Simulation summary

compound	functional	remark	surface reaction energy ΔE, each adsorbate in its own cell [eV]
decomposition of adsorbed cyclo[C(CC)CCHCHCHCH] to adsorbed cyclo[CCCHCHCHCH] and adsorbed C2 on Mo(111)	optB88-vdW//rev-vdW-DF2	not checked against measurements	-0.38